Computed values

Q: What does PET-OMat-S (machine-learned potential) give for rhombohedral BaFe2TiO6 (space group R3, No. 146)?
A: The elastic stiffness constant C44 is 36.74 GPa, the ν (Hill average) is 0.321, the aggregate compressional wave velocity VP is 6.301 km s⁻¹, the speed of sound (shear waves, polycrystal) is 3.238 km s⁻¹ and the θD^el is 467.4 K.

Q: What does MACE-MPA-0 (machine-learned potential) give for CaAl2ZrO6 (space group P4/mmm)?
A: The elastic stiffness constant C44 is 133.5 GPa.

Q: What does MACE-MPA-0+D3(BJ) (machine-learned potential) give for trigonal In3AlBi4 (space group P3m1, No. 156)?
A: The elastic stiffness constant C44 is 8.66 GPa, the ν (Hill average) is 0.389, the aggregate compressional wave velocity VP is 2.734 km s⁻¹, the speed of sound (shear waves, polycrystal) is 1.166 km s⁻¹ and the θD^el is 118.5 K.

Task: estimate the PET-OMAD-S (machine-learned potential) result for trigonal In5GaP6 (space group P31m, No. 157).
Answer: elastic stiffness constant C44 27.19 GPa, ν (Hill average) 0.294, empirical Vickers hardness estimate 4.757 GPa, aggregate compressional wave velocity VP 4.800 km s⁻¹, speed of sound (shear waves, polycrystal) 2.590 km s⁻¹ and θD^el 296.6 K